Computed values

formula & symmetry & system & functional & remark & hole effective mass (harmonic mean over directions) [mₑ] \\
\hline
rhombohedral SrZnAsH & No. 166 & - & r2SCAN meta-GGA & - & 0.215 \\
triclinic C$_{6}$Al$_{2}$Cl$_{10}$N$_{2}$S$_{4}$ & No. 2 & +2% strain along [001], no Poisson relaxation & rVV10 & doubtful & 2.969 \\